Calculated properties

According to rev-vdW-DF2, the reaction Ir(cyclo[C(CHCH3)CHCHCHCH])* → Ir* + cyclo[C(CHCH3)CHCHCHCH]* on Ir(111) precovered with 3.9 N per nm² (1.03 nm² cell) (remark: DFT didn't follow the whole path) has an Ir-C bond length in the transition state (breaking bond) of 2.68 angstrom, an absolute value of the transition-state imaginary frequency, frozen slab of 56 cm⁻¹, a net Bader charge of the adsorbate at the transition state of -0.02 e and a ΔE_ZPE‡ for the forward reaction of -0.04 eV.